Compound  Space group  Case  Method  Remark  Result
cubic MgScRhZn(110) surface  F4̄3m, #216  thickness t = 6.8 Å  HSE06  -  work function φ 4.0 eV
tetragonal BaMg₂Si₂  I4/mmm, #139  potassium-on-barium substitution (KBa), site fraction 1/5  PET-OMat-S (machine-learned potential)  -  substitutional energy 1.2 eV
TaNb  R-3m  -  PBEsol  -  density of states N(E) averaged over approximately E_F ± 0.4 eV 0.914 states/eV per atom; enthalpy of mixing ΔH_mix with respect to pure Fd3̄m niobium and Fd3̄m tantalum -27.91 meV atom⁻¹
monoclinic In₅GaP₃As₃  Pm, #6  neutral indium vacancy (VIn) (site 4 of 5), calculated in a cell of 24 atoms  PBEsol  -  calculated HOMO-LUMO energy gap ΔE_HL 0.000 eV
L12 TiPt3  Pm-3m  -  optB88-vdW  -  density of states N(E) averaged over approximately E_F ± 0.4 eV 0.831 states/eV per atom
cubic Ba₃Pd₄Zn₄  I4̄3m, #217  -  optB88-vdW  -  density of states N(E) averaged over approximately E_F ± 0.4 eV 0.570 states/eV per atom
trigonal UCu₂P₂(112̄0) surface  P3̄m1, #164  thickness t = 5.8 Å  PBEsol+SOC  doubtful: the reference from which the result counts may be unsound  surface energy γ 1.3 J m-2
monoclinic CoNi₂Al₄(100) surface  C2/m, #12  thickness t = 4.4 Å  r2SCAN  doubtful: the k-mesh, or the interpolation on it, may be too coarse  work function φ 4.3 eV
monoclinic AgAuInAlTe₄  C2, #5  -  LC-ωPBE  -  calculated E_gap 5.3 eV
monoclinic Ca₂GaAl₂(010) surface  C2/m, #12  thickness t = 4.5 Å  HSE06  -  calculated E_gap 0.0 eV
Hf5TaRu6  Immm  -  PET-MAD-S 1.6 (machine-learned potential)  -  formation energy per atom -0.8 eV atom⁻¹
orthorhombic CaY₂Se₄  Imma, #74  -  r2SCAN  -  lattice parameter along the a axis 8.293 Å; cell parameter along the b axis 8.328 Å; c 11.49 Å
trigonal RhCoCu₂Al₆  P3m1, #156  iron-on-aluminum substitution (FeAl) (next to 6 Al, 1 Co, 1 Cu and 3 Rh), site fraction 1/18  HSE06  -  density of states N(E) averaged over approximately E_F ± 0.4 eV 0.236 states/eV per atom; spin polarization near the Fermi level -21.16 %; total magnetization of the cell 8.027 Bohr magnetons; largest atomic spin magnetic moment 3.536 Bohr magnetons
Hf4Ti4C5  R3m  P substituting for C (site 3 of 3), 1 in 10  HSE06  -  density of states N(E) averaged over approximately E_F ± 0.4 eV 0.310 states/eV per atom
monoclinic Sr₂YAgSe₄  P2/m, #10  neutral yttrium antisite on the silver site (YAg), 32-atom supercell, referenced to the pure elements  HSE06  doubtful: it includes the strain energy of another functional's geometry  formation energy -2.6 eV
monoclinic Y₂Ag₂Te₃S  Cm, #8  -  rSCAN  -  mean atomic volume 28 Å^3/atom
hexagonal RbNiBr₃(101̄0) surface  P6₃/mmc, #194  thickness t = 12.5 Å  optPBE-vdW  not the ground state  EA 4.3 eV
monoclinic Ag₂CdGeSeTe₃  Cm, #8  -  HSE06  -  mean atomic volume 31 Å^3/atom
hexagonal Hf₅In  P6̄2m, #189  -  MACE-MPA-0 (machine-learned potential)  -  bulk modulus 114 GPa
orthorhombic BaTeI(010) surface  Immm, #71  thickness t = 6.5 Å  r2SCAN  -  EA 3.0 eV
vacancy-ordered double perovskite Cs2TeBr6  Fm-3m  (111) surface, 18.8 Å film  HSE06  -  EA 3.5 eV
K4Ta3NbO12  Im-3m  neutral Nb-on-Ta antisite, 40-atom cell, from the pure elements  r2SCAN  -  formation energy 0.8 eV
tetragonal CeRu₂P₂  I4/mmm, #139  -  r²SCAN-L  -  density of states N(E) averaged over approximately E_F ± 0.4 eV 1.087 states/eV per atom
tetragonal HfZr₁₂Zn₃  P4/mmm, #123  neutral zirconium antisite on the zinc site (ZrZn) (site 1 of 2), 32-atom supercell, referenced to the pure elements  MACE-MPA-0 (machine-learned potential)  -  formation energy 1.1 eV